Simulation summary

At the DFT (LDA) level, HfSi5C6 [P3m1, #156] shows a heat of formation of -0.16 eV atom⁻¹.

According to HSE06@PBE, HfZrGeSiO8 [I-4, #82] ((001) plane strained biaxially by +1.6%, remaining dimensions unchanged) has a theoretical energy gap of 5.90 eV.